Simulation summary

amorphous Si95H5 at 2.243 g/cm³ by r2SCAN+rVV10 (remark: a learned potential made the glass) → Young's modulus (Y) 110 GPa, mean nearest-neighbour bond distance 2.362 Å, E_form 0.263 eV atom⁻¹, pressure -0.60 GPa
amorphous Zn43In31Sn26 oxide by r2SCAN+rVV10 (remark: a learned potential made the glass) → mass density (ρ) 6.373 g/cm^3, Young's modulus (Y) 115 GPa, average cation coordination 5.21, mean nearest-neighbour bond distance 2.080 Å, E_form -1.70 eV atom⁻¹
amorphous Al0.43B0.3Si0.27O1.515N0.08 by r2SCAN with HSE06's shift (remark: a learned potential made the glass) → calculated optical band gap Eg from the Tauc plot 6.28 eV, refractive index at 633 nm 1.571
amorphous In69Mg16W15 oxide by r2SCAN+rVV10 (remark: a learned potential made the glass) → mass density (ρ) 6.647 g/cm^3, Young's modulus (Y) 103 GPa, average cation coordination 5.55, mean nearest-neighbour bond distance 2.101 Å, E_form -2.03 eV atom⁻¹
amorphous Si57La38Al5 oxide by r2SCAN+rVV10 (remark: a learned potential made the glass) → mass density (ρ) 4.148 g/cm^3, Young's modulus (Y) 70.9 GPa, average cation coordination 5.18, mean nearest-neighbour bond distance 2.096 Å, E_form -3.32 eV atom⁻¹
amorphous Si0.84Al0.16O0.608N0.875 by r2SCAN+rVV10 (remark: a learned potential made the glass) → mass density (ρ) 2.918 g/cm^3, Young's modulus (Y) 197 GPa, average cation coordination 4.03, mean nearest-neighbour bond distance 1.727 Å, E_form -1.80 eV atom⁻¹
amorphous 32Ga2O3–24.2In2O3–23.4GeO2–20.3SnO2 (mol%) by r2SCAN (remark: a learned potential made the glass) → DC dielectric constant 13.7
amorphous 29.3In2O3–32.9SnO2–13.6Ga2O3–24.3WO3 (mol%) by r2SCAN+rVV10 (remark: a learned potential made the glass) → mass density (ρ) 6.614 g/cm^3, Young's modulus (Y) 102 GPa, average cation coordination 5.48, mean nearest-neighbour bond distance 2.038 Å, E_form -1.91 eV atom⁻¹